Computed values

hydroxylated α-cristobalite SiO₂(101) with 4.9 single silanols per nm², reaction O-SiHCl2* + O3 → O-SiCl2(OOOH)* (oxidant's insertion; following O-H* + SiHCl3 → O-SiHCl2* + HCl; the grafted Si is bonded to one O of the surface), 1.63 nm² supercell by transition-state theory on r2SCAN+rVV10 (remark: not checked against measurements; one determinant describes ozone poorly) => log10 of the rate constant in s⁻¹ from the adsorbed state at 300 °C 8.9, log10 of the rate constant in s⁻¹ from the adsorbed state at 400 °C 9.4